{"compound": "InGaB2As4", "space_group": "#1", "system": "+1.5% equibiaxial strain in (001), other strain components zero", "method": "evGW0@r2SCAN", "calculated smallest direct gap [eV]": 0.518}
{"compound": "CsBiS2", "space_group": "R3m", "system": "on the lattice of CsBiSe2", "lab value": "unstrained CsBiS2 (β, CsSbS2 type, P21/c): band gap 1.43 eV", "method": "DFT-LDA", "calculated smallest direct gap [eV]": 1.420}
{"compound": "Lu2O3", "space_group": "#63", "lab value": "Lu2O3 (Ia-3): band gap 5.5 eV", "method": "WC", "calculated smallest direct gap [eV]": 2.459}
{"compound": "Ba2N6BrF", "space_group": "#6", "method": "HSE06 hybrid DFT", "calculated smallest direct gap [eV]": 5.295}
{"compound": "brookite TiO2", "space_group": "Pbca", "system": "-1.5% biaxial strain in the (001) plane", "lab value": "unstrained TiO2 (brookite, Pbca): band gap 3.2 eV (direct)", "method": "r2SCAN meta-GGA", "calculated smallest direct gap [eV]": 2.685}
{"compound": "Hg2Sn2S3Te", "space_group": "#8", "method": "r2SCAN0", "calculated smallest direct gap [eV]": 0.891}
{"compound": "Sr2BiTaO6", "space_group": "Fm-3m", "system": "on the lattice of Ba2BiTaO6", "method": "DD-r2SCANH", "calculated smallest direct gap [eV]": 4.008}
{"compound": "ScAl2BN4", "space_group": "#160", "method": "CAM-B3LYP", "calculated smallest direct gap [eV]": 7.900}
{"compound": "CsAs4N3O6", "space_group": "#191", "system": "[1-100], [11-20] shear strain component = +3.6%", "method": "HSE06 hybrid DFT", "calculated smallest direct gap [eV]": 4.454, "energy relative to the unstrained cell [meV/atom]": 2.869, "shear stress [GPa]": 1.419}
{"compound": "BaMgS2", "space_group": "#59", "method": "HSE06 hybrid DFT", "calculated smallest direct gap [eV]": 3.253}
{"compound": "NaCuHgSiS4", "space_group": "I-4", "method": "mBEEF", "calculated smallest direct gap [eV]": 0.991}
{"compound": "GeCl2F3I", "space_group": "#64", "system": "external pressure of 0.5 GPa", "method": "rVV10", "calculated smallest direct gap [eV]": 1.715}
{"compound": "Cd2Zn2SSe3", "space_group": "#160", "method": "DFT (PBEsol)", "calculated smallest direct gap [eV]": 0.536}
{"compound": "C17H22B10", "space_group": "P-1", "system": "at 6 GPa", "method": "HSE06+D3(BJ)", "calculated smallest direct gap [eV]": 2.489, "hole mass (harmonic mean over directions) [m_e]": 2.259}
{"compound": "K2NiF4-type Ca2GeO4", "space_group": "I4/mmm", "system": "+1.5% biaxial strain in the (100) plane", "method": "SCAN", "calculated smallest direct gap [eV]": 4.035}
{"compound": "ordered SnS0.2Te0.8", "space_group": "#160", "system": "+3% equibiaxial strain in (11-20), other strain components zero", "method": "HSE06 hybrid DFT", "calculated smallest direct gap [eV]": 0.304}
{"compound": "In2S3", "space_group": "#62", "lab value": "In2S3 (β, I41/amd): smallest direct gap 2.03 eV (300 K, optical)", "method": "rev-vdW-DF2", "calculated smallest direct gap [eV]": 1.162}
{"compound": "Cd2Hg3ZnS6", "space_group": "#8", "method": "HSE06 hybrid DFT", "calculated smallest direct gap [eV]": 1.261}
{"compound": "W2MoS2Se4", "space_group": "P3m1", "method": "r2SCAN+D3(BJ)", "calculated smallest direct gap [eV]": 0.908}
{"compound": "RbAuH2S2", "space_group": "Pm", "method": "TPSS", "calculated smallest direct gap [eV]": 1.422}
{"compound": "Cs2Te5", "space_group": "#12", "system": "keeping the Rb2Te5 lattice", "method": "HSE06 hybrid DFT", "calculated smallest direct gap [eV]": 1.336}
{"compound": "HfSn3S7Se", "space_group": "R3m", "system": "-2.4% biaxial strain in the (0001) plane, other dimensions held", "method": "AM05", "calculated smallest direct gap [eV]": 0.598}
{"compound": "CaB2O3F2", "space_group": "#157", "method": "DFT (PBEsol)", "calculated smallest direct gap [eV]": 6.939}
{"compound": "CaLa2HfO6", "space_group": "P-6m2", "method": "r2SCAN meta-GGA", "calculated smallest direct gap [eV]": 0.797}